Within r²SCAN+rVV10//rev-vdW-DF2, Mo(PhEt) adsorbed on Mo(110) (PhEt: ethylbenzene) (remark: the same calculation in rev-vdW-DF2 missed its lab check) is found to have a formation energy, ΔE_form, using solid Mo, CH4 gas and H2 gas as references of 6.78 eV. Within r²SCAN, hexagonal Ga2 La1 Rh3 in P6/mmm (after r2SCAN structural relaxation) is found to have a ⟨vF⟩ of 6.67 ×10⁵ m/s. Within scalar-relativistic MP2, an isolated Cd⁰–I⁰ atom pair (lowest electronic state found, classical scattering, repulsive part of the potential, vs. center-of-mass energy) (remark: not checked against measurements) is found to have a diffusion cross-section Q⁽¹⁾ at E = 100 eV of 5.52 Å². cubic C in Fd-3m (under (001)[100] shear, all other stress components relaxed) was studied in r²SCAN (remark: past the first instability in r2SCAN), where its minimum eigenvalue of the acoustic tensor at 31.5% shear strain equals -288.6 GPa.